| formula | space group | case | theory | remark | isotropic hyperfine coupling constant of ¹⁸¹Ta [MHz] |
|---|---|---|---|---|---|
| β-trisilicon tetranitride | P63/m, #176 | point defect Ta_Si, charge 0, spin 1/2, about Cs symmetry, nucleus: Ta with 5 N at 1.94 to 2.73 Å, part of the defect and with the most spin | PBEsol on HSE06 geometries | transition-metal guests' couplings missed their lab check; much of the isotropic part may be the PAW potential's error; the PAW potential made test molecules' isotropic parts too large; the orbital term is left out, and may be large; the isotropic part lacks core polarization | -133 |
| baddeleyite-type hafnium dioxide | - | point defect Ta_i, charge 0, spin 1/2, about C1 symmetry, nucleus: Ta with 6 O at 2.07 to 2.35 Å and 3 Hf at 2.60 to 2.83 Å, part of the defect and with the most spin | HSE06 | transition-metal guests' couplings missed their lab check; much of the isotropic part may be the PAW potential's error; the PAW potential made test molecules' isotropic parts too large; the orbital term is left out, and may be large; the isotropic part lacks core polarization; in a test radical the isotropic part was over 25% off the all-electron value | 235 |
| c-elemental silicon | - | point defect Ta_Si, charge -1, spin 1, about Td symmetry, nucleus: Ta with 4 Si at 2.49 Å, part of the defect and with the most spin | HSE06 | transition-metal guests' couplings missed their lab check; much of the isotropic part may be the PAW potential's error; the PAW potential made test molecules' isotropic parts too large; the orbital term is left out, and may be large; the isotropic part lacks core polarization; in a test radical the isotropic part was over 25% off the all-electron value | -85.9 |